Simulation summary

## single-layer SnS-type Ge2STe with upper Ge/S and lower Ge/Te atoms, lowest form kept from a search in a 2×2 cell, on the polar form's lattice, space group Cmm2
r²SCAN+rVV10 results
remark: not checked against measurements; only roughly relaxed, and may have returned to the polar or another known form
magnitude of the electrostatic potential step across it: 0.01 V
thickness between its outer atomic planes: 2.67 Å